Simulation summary

Crystal, Case, Theory, Remark, Highest filled level relative to the polar Pca21 film's (aligned at the anions) [eV], Lowest empty level relative to the polar Pca21 film's (aligned at the anions) [eV]
"o-HfO2 (Pca2₁, polar)", "epitaxially strained to the (111) plane of the polar phase at -2% biaxial strain, in its own lowest-energy orientation", HSE06 on r2SCAN+rVV10 geometries, not checked against measurements, 0.00, 0.00
Hf0.5Zr0.5O2 (Pca2₁) doped with Ce at 6.25% of the cation sublattice, "+3% biaxial strain relative to the polar phase's (111) plane, lowest-energy orientation for this phase, one Hf15Zr15Ce2O64 SQS cell", HSE06 on r2SCAN+rVV10 geometries, not checked against measurements, 0.00, 0.00
"monoclinic ZrO2, space group P21/c, doped with scandium (6.25% of cation sites) and containing 1.56% compensating oxygen vacancies", "-3% biaxial strain relative to the polar phase's (001) plane, lowest-energy orientation for this phase, one Zr30Sc2O63 SQS cell", HSE06 on r2SCAN+rVV10 geometries, not checked against measurements, -0.19, 0.01
tetragonal P42/nmc Hf0.5Zr0.5O2 with Ti substituting 6.25% of the cations, "-3% biaxial strain relative to the polar phase's (001) plane, lowest-energy orientation for this phase, one Hf15Zr15Ti2O64 SQS cell", HSE06 on r2SCAN+rVV10 geometries, not checked against measurements, -0.14, 0.32
Ce-doped monoclinic HfO2 (P21/c) with 6.25% of cation sites substituted, "-1% biaxial strain relative to the polar phase's (111) plane, lowest-energy orientation for this phase, one Hf30Ce2O64 SQS cell", HSE06 on r2SCAN+rVV10 geometries, not checked against measurements; the monoclinic phase is strongly distorted, -0.18, -0.05
polar orthorhombic (Pca21) Hf0.5Zr0.5O2 with Y on 6.25% of the cation sites and compensating vacancies on 1.56% of the O sites, "clamped to the polar phase's (111) plane at -2% biaxial strain, in its own lowest orientation, one quasi-random Hf15Zr15Y2O63 cell", HSE06 on r2SCAN+rVV10 geometries, not checked against measurements, 0.00, 0.00
polar Pca2₁ HfO2 containing Ba on 3.12% of cation sites together with compensating O-site vacancies on 1.56% of O sites, "+1% biaxial strain relative to the polar phase's (001) plane, lowest-energy orientation for this phase, one Hf31BaO63 SQS cell", HSE06 on r2SCAN+rVV10 geometries, not checked against measurements, -0.01, 0.07
"monoclinic HfO2, space group P21/c, doped with strontium (3.12% of cation sites) and containing 1.56% compensating oxygen vacancies", "-3% biaxial strain relative to the polar phase's (001) plane, lowest-energy orientation for this phase, one Hf31SrO63 SQS cell", HSE06 on r2SCAN+rVV10 geometries, not checked against measurements, -0.09, 0.02